{"formula": "Fm-3m CaTe(100) covered by I4/mmm WSi2(001)", "xc": "r²SCAN+rVV10 with HSE06 band edges", "remark": "this method failed a lab check: a barrier's change between two metals on one substrate", "Schottky barrier to the conduction band [eV]": 0.45, "Schottky barrier to the valence band [eV]": 1.57}
{"formula": "MoSi2(110) film on Si(001) substrate, Ni on the Mo site at the interface", "case": "at a coverage of 1.12 × 10¹⁴ atoms cm⁻²", "xc": "HSE", "remark": "another sort of site lies lower; an idealized interface; the same calculation in r2SCAN failed its lab check", "electron barrier height [eV]": 0.89, "Schottky barrier height to p-type material, φBp [eV]": 0.26}
{"formula": "Sc3In/ZnO(000-1) stack", "xc": "r²SCAN with HSE06 band edges", "remark": "this method failed its lab check", "Schottky barrier to the conduction band [eV]": -0.38, "Schottky barrier to the valence band [eV]": 2.88}
{"formula": "Nb3Au2 on H-terminated diamond(001)", "xc": "r²SCAN with HSE06 band edges", "remark": "this method failed its lab check", "Schottky barrier to the conduction band [eV]": 4.79, "Schottky barrier to the valence band [eV]": 0.51}
{"formula": "a-Ti0.9P0.1O2.05/GaN interface", "xc": "r²SCAN with hybrid band edges", "remark": "a learned potential made the glass; this method failed a lab check: barrier for electrons", "conduction band discontinuity (Ti0.9P0.1O2.05 relative to GaN) [eV]": 0.853}
{"formula": "P-3m1 Ta2C(0001) on I4/m Ba2CaWO6(101)", "xc": "r²SCAN+rVV10 with HSE06 band edges", "remark": "this method failed a lab check: a barrier's change between two metals on one substrate", "Schottky barrier to the conduction band [eV]": 0.21, "Schottky barrier to the valence band [eV]": 4.03}
{"formula": "NiSi2 on Si(001), with segregated Pt", "xc": "r²SCAN with HSE06 band edges", "remark": "this method failed its lab check", "Schottky barrier to the conduction band [eV]": 0.24, "Schottky barrier to the valence band [eV]": 0.88}
{"formula": "P63/mmc VP(10-10) on Fm-3m RbF(100)", "xc": "r²SCAN+rVV10 with HSE06 band edges", "remark": "this method failed a lab check: a barrier's change between two metals on one substrate", "Schottky barrier to the conduction band [eV]": 4.98, "Schottky barrier to the valence band [eV]": 2.76}